{"compound": "Tb2Ti2O5S2", "space_group": "I4/mmm", "system": "N on O's site, site 8g at 0 0.5 0.1", "method": "DD-RSH-CAM", "remark": "further charges may be stable; 4f levels left out", "charge-state transition level (0/1−) referenced to the VBM [eV]": 0.25, "charge-state transition level (0/1−) under the CBM [eV]": 2.37}
{"compound": "HgCd2Te2Se", "space_group": "Cmc21", "system": "Li substitutional on Hg (Li_Hg)", "method": "HSE06", "charge-state transition level (0/1−) referenced to the VBM [eV]": 0.03, "charge-state transition level (0/1−) under the CBM [eV]": 0.98}
{"compound": "Ga2Si2O7", "space_group": "P21/c", "system": "Al on Si's site", "method": "r2SCAN with HSE06 band edges", "charge-state transition level (0/1−) referenced to the VBM [eV]": 1.62, "charge-state transition level (0/1−) under the CBM [eV]": 4.21}
{"compound": "α-quartz SiO2", "space_group": "P3221", "system": "Zr on Si's site next to interstitial O", "method": "HSE06", "charge-state transition level (1−/2−) referenced to the VBM [eV]": 4.26, "charge-state transition level (1−/2−) under the CBM [eV]": 3.52}